Simulation summary

Q: What does TASK give for copper indium antimonide (CuInSb) in I4mm?
A: The D(E) averaged from about 0.2 eV below to about 0.2 eV above EF is 0.350 states/eV per atom and the average band velocity magnitude at EF is 10.54 10⁵ m/s.

Task: estimate the r2SCAN+D3(BJ) result for NaCl-type HgO.
Answer: D(E) averaged from about 0.2 eV below to about 0.2 eV above EF 0.351 states/eV per atom, average band velocity magnitude at EF 3.004 10⁵ m/s and relative energy E_rel (reference: Pnma structure) 104.4 meV/atom

Task: estimate the DFT (PBEsol) result for CrV2CN2 in I4/mmm (on the lattice of CrNb2CN2).
Answer: D(E) averaged from about 0.2 eV below to about 0.2 eV above EF 0.647 states/eV per atom, DOS spin polarization near EF 3.39 % and maximum site-projected spin moment 1.848 μ_B

Task: estimate the HSEsol result for tin germanide (Sn₃Ge₂) in Cm (+3.6% shear strain between [100] and [010]).
Answer: D(E) averaged from about 0.2 eV below to about 0.2 eV above EF 0.372 states/eV per atom

Task: estimate the vdW-DF-cx result for strontium palladium copper germanide (SrPdCuGe₂) in I4̄m2.
Answer: D(E) averaged from about 0.2 eV below to about 0.2 eV above EF 0.477 states/eV per atom

Task: estimate the HSE06 hybrid DFT result for Mg2Sc6O in Fm-3m.
Answer: D(E) averaged from about 0.2 eV below to about 0.2 eV above EF 0.701 states/eV per atom, modulus of rigidity (Hill average) 46.04 GPa, Hill-averaged Young's modulus 111.7 GPa, elastic stiffness coefficient c11 103.0 GPa, elastic stiffness coefficient c12 46.04 GPa and elastic stiffness coefficient c44 63.56 GPa

Task: estimate the r2SCAN meta-GGA result for TaMoC2 in P-6m2 (+4.5% shear strain between [0001] and [11-20]).
Answer: D(E) averaged from about 0.2 eV below to about 0.2 eV above EF 0.495 states/eV per atom, average band velocity magnitude at EF 3.793 10⁵ m/s, ΔE vs. the undeformed cell 10.86 meV/atom and shear stress σs 6.948 GPa

Task: estimate the HSE06 hybrid DFT result for Ag₉Li intermetallic in Pmmm (remark: doubtful: the k-mesh, or the interpolation on it, may be too coarse).
Answer: D(E) averaged from about 0.2 eV below to about 0.2 eV above EF 0.238 states/eV per atom